Computed values

We ran r2SCAN on HSE06 geometries on Au on C's site in C [Fd-3m] (charge 0, spin 3/2, about Td symmetry, nucleus: C with 3 C at 1.49 Å and 1 Au at 1.91 Å, 1.91 Å from the atom with the most spin, mean of 4 alike) (remark: in a test radical the isotropic part was over 25% off the all-electron value) and found that its ¹³C isotropic hyperfine parameter a$_{iso}$ is 24.1 MHz and its dipolar ¹³C hyperfine coupling constant T (A∥ = a$_{iso}$ + 2T) is 15.5 MHz.
We ran DD-PBE0 on HSE06 geometries on a pair made of a Si antisite on the C site and O in an interstitial position in 4H-carborundum [P6$_3$mc, hexagonal] (4H polytype, charge -1, spin 1/2, on the hexagonal site of C, about Cs symmetry, nucleus: C with 4 Si at 1.86 to 1.89 Å, 3.28 Å from the atom with the most spin) (remark: this charge is never the stable one) and found that its ¹³C isotropic hyperfine parameter a$_{iso}$ is 27.2 MHz, its dipolar ¹³C hyperfine coupling constant T (A∥ = a$_{iso}$ + 2T) is 4.55 MHz and its Voronoi atomic spin population ρ is 0.046 electrons.